First-principles data

Compound  Case  Functional  Remark  Result
bare AlN(10-10)  ordered monolayer of the carboxylic acid C19H38O2 (R-COOH → RCOO* + H*, R = octadecyl, H* on a surface anion), 3.24 molecules per nm², 1 per cell  rev-vdW-DF2  not checked against measurements  reaction energy per molecule (from the uncoated surface and the gas, negative if favourable) -5.91 eV; reaction energy per area (from the uncoated surface and the gas, negative if favourable) -19.2 eV/nm²
amorphous Ga-Zn oxide (Ga:Zn = 5:1)  Ga atom (bonded to 4 O at 1.83 to 1.84 Å), defect-free, quenched sample 6  r2SCAN with semicore states  such values missed their lab check; a learned potential made the glass  quadrupole coupling C_Q of ⁷¹Ga 12.5 MHz
m-ZrO2  vacancy–scandium complex (V_O–Sc_Zr), ground-state structure at each charge state q  HSE06 hybrid DFT  the supercell may bias an open shell's anisotropy; not checked against measurements  slope of the formation energy with tensile biaxial strain in the (001) plane (charge 0) 22 meV/%; slope of the formation energy with tensile strain under uniaxial stress along [100] (charge 0) -3 meV/%
CoCl2(10-14)  reaction Co* + 2 Cl* + 2 Hdmae(g) → Co vacancy + Co(dmae)2(g) + 2 HCl(g) (dmae = 2-dimethylaminoethoxide) at a top Co atom (originally bonded to 5 Cl), 1.49 nm² cell  ωB97M-V//r2SCAN+rVV10  r2SCAN+rVV10 missed its lab check on which materials etch  overall reaction energy per atom removed 3.16 eV
Ni-terminated δ-Ni2Si(100) with Zr substituted for one Ni atom 0.7 Å below the surface  b < a < c setting  rev-vdW-DF2  -  height of Zr above the clean surface's top atoms -0.34 Å; displacement of Zr from the lattice site 0.71 Å; distance from Zr to the nearest Ni 2.42 Å; distance from Zr to the nearest Si 2.75 Å; Bader charge of Zr 1.42 e; largest displacement of a host atom 1.04 Å
SiHCl3/TiN(111) (Ti-terminated, clean)  coverage 1.08 per nm², reacted: split into SiH (on Ti) and 3 × Cl (on Ti), 3 Si-Cl bonds opened  rev-vdW-DF2  the same calculation in r2SCAN+rVV10 missed its lab check; other products may be lower  reactive adsorption energy from the gas (negative if exothermic) -8.10 eV
α-cristobalite SiO2(101) with a single-silanol density of 4.9 nm⁻²  band of the bend of CH bonded to two C and Ir (the 4th highest in wavenumber of 5 such; 2 modes per cell) at the reacting site after the step O-H* + Ir(MeCp)(chd) → O-Ir(chd)* + MeCpH (chd = 1,3-cyclohexadiene), cell area 1.6 nm²  DFT (PBEsol)  not checked against measurements; the product may have lower forms  infrared intensity (per cell, field normal to the surface) 4.7 km/mol
splitting of surface-bound RhCl3 into surface-bound RhCl2 and Cl on the Al/Rh-terminated (110) face of RhAl already carrying 11.9 adsorbed hydrogen atoms per square nanometer  surface cell area 1.01 nm²  harmonic transition-state theory on rev-vdW-DF2  this method missed its lab check on clean surfaces' barriers; it may split as it lands; may be too fast, as any rise to the separated fragments isn't counted  log10 of the forward rate constant in s⁻¹ (200 °C) 6.9; log10 of the forward rate constant in s⁻¹ (300 °C) 8.0; log10 of the forward rate constant in s⁻¹ (400 °C) 8.7